| crystal | symmetry | functional | remark | result |
|---|---|---|---|---|
| Na<sub>4</sub>Np<sub>3</sub>TaN<sub>8</sub> | R-3m, #166 | r²SCAN | - | energy of formation -1.11 eV/atom |
| RaSn5Br12 | C2/m | r²SCAN+rVV10 | - | nearest neighbours (Sn–Br) 2.98 Å; nearest neighbours (Ra–Br) 3.28 Å |
| V<sub>5</sub>Mn<sub>4</sub>Ga | P4/mmm, #123 | r²SCAN | - | mean Bader basin volume (V) 11.8 Å³; mean Bader basin volume (Mn) 15.0 Å³; mean Bader basin volume (Ga) 17.2 Å³ |
| Sr2Ag4Zn3In | P-4m2 | r²SCAN | metallic, and in good metals electrons carry most of the heat | bulk over shear modulus 4.11; longitudinal sound speed 3.34 km/s; transverse sound speed 1.43 km/s; mean sound speed 1.62 km/s; Debye temperature 171 K; minimum lattice thermal conductivity 0.43 W/(m K) |
| ErRh3Si2 | P6/mmm | r²SCAN | - | mean Bader basin volume (Er) 15.6 Å³; mean Bader basin volume (Rh) 18.5 Å³; mean Bader basin volume (Si) 11.5 Å³ |
| Ca<sub>3</sub>Au<sub>4</sub>Al<sub>7</sub> | C2/m, #12 | r²SCAN | - | reflectance (450 nm) 62 %; reflectance (550 nm) 66 %; reflectance (633 nm) 66 %; reflectance (650 nm) 66 % |
| Cs<sub>4</sub>NaHg<sub>3</sub>F<sub>12</sub> | Im-3m, #229 | r²SCAN | - | nearest neighbours (Hg–F) 2.19 Å; nearest neighbours (Na–F) 2.36 Å; nearest neighbours (Cs–F) 3.21 Å |
| Cr<sub>2</sub>V<sub>2</sub>OF<sub>6</sub> | Fd-3m, #227 | r²SCAN+U | - | electrons per atom (filled shells, Cr 3d) 4.4; band centre from the valence band top (filled shells, Cr 3d) -1.64 eV; electrons per atom (filled shells, V 3d) 3.4; band centre from the valence band top (filled shells, V 3d) -1.16 eV; electrons per atom (filled shells, O 2p) 5.1; band centre from the valence band top (filled shells, O 2p) -3.68 eV |